Calculated properties

tetragonal Al2 Ba1 S4 (P4/nbm) | r²SCAN+rVV10 | formation energy -1.73 eV/atom
tetragonal Au8 Y1 Zn4 (I4/mmm) | r2SCAN meta-GGA | formation energy -0.38 eV/atom
monoclinic Ga1 Mg1 Sr1 (C2/m) | r2SCAN meta-GGA | formation energy -0.35 eV/atom
V8Ir (I4/mmm) | r2SCAN meta-GGA | formation energy -0.26 eV/atom
trigonal H8 La1 Mg2 Mn1 (P3̄m1) | r2SCAN meta-GGA | formation energy -0.43 eV/atom
monoclinic Am2 Au1 O1 P2 (C2/m) | r2SCAN meta-GGA | formation energy -1.59 eV/atom
Rb4Mg3VF12 (Im-3m) | r²SCAN+U | formation energy -3.43 eV/atom
monoclinic NaBrO₄·H₂O (C2/c) | r2SCAN meta-GGA | formation energy -0.58 eV/atom
monoclinic Ag1 Cl6 Tl2 Y1 (P2₁/c) | r²SCAN+rVV10 | formation energy -1.72 eV/atom
Ba3Pt2Ag4 (C2/m) | r2SCAN meta-GGA | formation energy -0.46 eV/atom
triclinic UH₄C₈O₆ (P1̄) | r²SCAN+rVV10 | formation energy -0.98 eV/atom
triclinic Ag5 Ca2 F12 (P1̄) | r2SCAN meta-GGA | formation energy -2.16 eV/atom
tetragonal B2 Ir5 Sc2 Si1 (P4/mbm) | r2SCAN meta-GGA | formation energy -0.93 eV/atom
Y2FeIrAl4 (Amm2) | r2SCAN meta-GGA | formation energy -0.62 eV/atom
C13H14Cl2N2Zn (P21/m) | r²SCAN+rVV10 | formation energy -0.20 eV/atom
tetragonal Mg5 Pt3 (I4/mcm) | r2SCAN meta-GGA | formation energy -0.74 eV/atom